Calculated properties

Calculations on the complex formed by a W-for-In substitution and an O interstitial in IGZO (InGaZnO4) (P2/m) (Ga and Zn ordered in rows, charge +1, on the In site with 6 O at 2.17 to 2.23 Å, atom: In with 5 O at 2.08 to 2.28 Å, 2.1 Å from the defect) with HSE06 ΔSCF on r²SCAN geometries (remark: such values missed their lab check, which had only other elements) yield an In 3d XPS chemical shift vs. the equivalent site in the defect-free crystal of 0.71 eV and an In 3d core-level shift with respect to the site-averaged pristine bulk value of 0.73 eV.